DFT results

When the (111) surface plane of cubic diamond (C) (H-terminated 22.6 Å slab) is calculated with r²SCAN+rVV10, the ionization potential is 3.45 eV. When the (0001) surface plane of corundum-type Ti2O3 (4.7 Å thick film) is calculated with DFT (LDA), the WF is 3.76 eV. As measured, Ti2O3 (R-3c) has a work function of 3.9 eV (single crystal, (10-12) face, UHV cleaved). When a freestanding sheet of HfSeTe (P3m1, No. 156) (thickness of 5 layers) is calculated with rev-vdW-DF2 (remark: doubtful), the WF is 5.05 eV. We ran DFT-PBE on WSn3S8 (tungsten tin sulfide) (R-3m, No. 166) and found that its elastic constant C33 is 95.78 GPa, its elastic constant C44 is 22.68 GPa and its Poisson's ratio (Hill) is 0.245. When anti-litharge CuI is calculated with GLLB-SC, the average electron effective mass is 0.23 mₑ. In the lab, CuI (γ, zincblende, F-43m) shows an electron mass of 0.3 m_e. When the point defect Ba_Sr^0 in BaSrO2 (barium strontium oxide) (C2/m, No. 12) (-3.6% biaxial strain in the (11-20) plane (cubic {110}), 36-atom supercell, referenced to the pure elements) is calculated with DFT-PBEsol (remark: doubtful), the formation energy is 0.59 eV. We ran DFT-PBEsol on ScYO3 (scandium yttrium oxide) (R3c, No. 161) and found that its lattice constant a is 5.541 Å and its c lattice constant is 14.29 Å. When the (110) surface of zinc-blende SiGe (F-43m) (5.9 Å film, hydrogen-capped) is calculated with DFT (LDA), the EA is 3.39 eV.